First-principles data

At the HSE level, HgGeF$_{6}$ (R$\bar{3}$, rhombohedral) shows a calculated min. direct gap of 4.896 eV.
At the TM level, Mo$_{4}$C$_{2}$SiGe (P$\bar{6}$m2, hexagonal) shows a mean atomic volume of 12.9 Å³/atom.
According to r²SCAN, calcium cadmium silicide (CaCdSi) (F$\bar{4}$3m, cubic) has an enthalpy of formation of -0.36 eV atom⁻¹.
According to HSE06+D3, In$_{2}$Te$_{2}$BrI (Cm, monoclinic) has a calculated electronic band gap of 2.05 eV.